Computed values

formula; symmetry; case; theory; remark; result
Hf1 S1 Se1; C2/m; two-dimensional (2D) nanosheet, 1-layer-thick film; DFT-LDA; -; electron affinity 5.46 eV
Cd1 Te2 Zn1; R3m; substitutional I on the Te site (I_Te) (next to 1 Cd and 3 Zn), 25% I doping; r²SCAN; -; "lattice constant a 4.614 Å; lattice constant c 44.40 Å; mean distance from the doped site to its 4 nearest neighbours 2.888 Å; change in volume per atom 7.120 %"
VGe2Sb; R3m; -; PET-OMAD-S (machine-learned potential); -; volume 19.1 Å³/atom
Hf3 S4 Se2; P-3m1; substitutional Sb on the Se site (Sb_Se), sublattice concentration 1/8; GGA-PBE; doubtful: it includes the strain energy of another functional's geometry; substitution energy 2.42 eV
Ga1 In1 Se2; Cm; two-dimensional (2D) nanosheet, 2-layer stack; r²SCAN+rVV10; -; electron affinity 4.26 eV
Cd2 Hg1 S4 Zn1; P3m1; substitutional Al on the Hg site (Al_Hg), sublattice concentration 1/4; GGA-PBE; -; "calculated widest gap near the Fermi level 0.949 eV; calculated gap between filled and empty levels 0.000 eV"
Pd3 Zn1(0001); P63/mmc; slab thickness = 4.5 Å; PW91; -; density of states within about 0.2 eV of the Fermi level 1.015 states/eV per atom
C1 Cr2 N1 Nb2; P4mm; -; PET-OMat-S (machine-learned potential); -; bulk modulus 252 GPa
HfZrSi2O8; Imm2; -; MACE-MPA-0 (machine-learned potential); -; volume 10.5 Å³/atom
TiNbCo4; F-43m; Al substituting for Co, 1 in 16; MACE-MPA-0 (machine-learned potential); -; substitution energy -0.73 eV
diamond cubic silicon(111); -; hydrogen-terminated film, 19.0 Å thick; GGA-PBEsol; -; electron affinity 3.76 eV
TiSiN2O; Cc; neutral O vacancy, 30-atom cell; SCAN; -; "calculated widest gap near the Fermi level 2.015 eV; calculated gap between filled and empty levels 2.015 eV"